{"formula": "clean Ir(111)", "case": "surface Ir atom (bonded to 9 Ir, and to C and Ru of the adsorbate; 0.2 Å above the adsorbate-free surface's top heavy atom) beside intact adsorbed RuCp2, surface coverage 0.98 nm⁻²", "xc": "PBEsol ΔSCF on r2SCAN+rVV10 geometries", "remark": "its lab check passed, but had no case like this; partly dissociated, with a bond stretched by over 18%; at best metastable, as a reacted form is lower", "binding energy of the Ir 4f7/2 photoemission line (zero at the Fermi level, calibrated using one measured line) [eV]": 60.44, "Ir 4f7/2 binding energy shift relative to the substrate peak [eV]": -0.37}